Calculated properties

## Al2In3P4Sb (space group Cm, #8), (010)-oriented surface, 4.1 Å thick layer
PET-OMat-S+D3(BJ) (machine-learned potential) results
surface energy: 0.68 J/m²

## Cs2SiF6 (space group Fm-3m), (110) surface, 12.5 Å film
r²SCAN results
electron affinity: 0.72 eV

## MoV2WO10 (space group P-4, #81)
LAK results
remark: doubtful
volume: 13.8 Å³ per atom

## cubic BaF2 (space group Fm-3m), Cs substituting for Ba, 25% Cs
PBE0 results
theoretical widest gap near the Fermi level: 7.806 eV
theoretical gap between filled and empty levels: 0.000 eV
net spin moment of the cell: 1 μB
largest spin moment on one atom: 0.120 μB
measured: undoped BaF2 (Fm-3m): band gap = 10.5 eV

## Ge2SSe (space group Pmc21, #26), 2D slab, 2-layer slab
rVV10 results
cleavage energy: 0.52 J/m²

## corundum-type In2O3 (space group R-3c, #167)
HSE06 results
theoretical band gap: 2.73 eV
measured: optical gap = 3.7 eV (corundum (α))

## WSSe, substitutional phosphorus impurity at the sulfur site in a sheet, 1-in-12 replacement
GGA-PBE results
remark: doubtful
ionization energy: 5.03 eV

## ilmenite TiNiO3 (space group R-3, #148), (0001)-oriented surface, 9.0 Å thick layer
LDA results
work function: 5.73 eV

## ZnNi4Zr (space group F-43m, #216)
GGA-PBE results
density of states within about 0.4 eV of the Fermi level: 0.684 states/eV per atom

## Ru3LaB2 (space group P6/mmm, #191)
PET-MAD-S 1.6 (machine-learned potential) results
shear modulus (Hill average): 85.40 GPa
Young's modulus (Hill average): 222.1 GPa
elastic constant C11: 311.3 GPa
elastic constant C12: 175.9 GPa
elastic constant C13: 85.11 GPa
elastic constant C33: 354.1 GPa

## PbSn3Se4 (space group Pm-3m, #221), substitutional indium impurity at the tin site, 1-in-12 replacement
GGA-PBEsol results
lattice constant a: 5.987 Å
mean distance from the doped site to its 6 nearest neighbours: 3.002 Å
change in volume per atom: -0.357 %

## Mo4S3Se2Te3 (space group Cm, #8), substitutional iodine impurity at the tellurium site (site 3 of 3), 1-in-6 replacement
PET-MAD-S 1.6+D3(BJ) (machine-learned potential) results
substitution energy: 0.47 eV